Computed values

[PBE] KH2F2(BF4) (space group C2, No. 5): energy of formation = -2.43 eV/atom
[PBE] Mn5SiB2 (space group I4/mcm, No. 140): energy of formation = -0.40 eV/atom
[PBE] ScAl3C3 (space group P63/mmc): energy of formation = -0.35 eV/atom
[r²SCAN] cubic Cs2AgInCl6: energy of formation = -1.69 eV/atom
[r²SCAN] LaRuSi2 (space group Cmcm, No. 63): energy of formation = -0.75 eV/atom
[r2SCAN+rVV10] CsCuCl2 (space group Amm2, No. 38): energy of formation = -1.44 eV/atom
[r²SCAN] SrSiO3 (space group P21/c, No. 14): energy of formation = -3.22 eV/atom; vs measured: SrSiO3 (C2/c): formation enthalpy = -371.2 kcal/mol (single crystal, 298 K)
[r²SCAN] PbNiO3 (space group Pnma, No. 62): energy of formation = -1.07 eV/atom
[r2SCAN+U] CaMoF6 (space group P42/nnm): energy of formation = -3.31 eV/atom
[HSE06] Zn2SnSeS3 (space group Cm, No. 8): energy of formation = -0.68 eV/atom
[r²SCAN] Cs2HgSnF6 (space group Fm-3m, No. 225): energy of formation = -2.62 eV/atom
[r²SCAN] La3Ti2N5I2 (space group I4/mmm): energy of formation = -1.84 eV/atom
[r²SCAN] Na2SnP4O12 (space group P4/n): energy of formation = -2.26 eV/atom
[r²SCAN] ZnNiO2 (space group I41/amd, No. 141): energy of formation = -1.34 eV/atom
[r²SCAN] BaZn2Bi2 (space group Pnma): energy of formation = -0.49 eV/atom
[PBE] Mo2GaC MAX phase (space group P63/mmc, No. 194): energy of formation = -0.13 eV/atom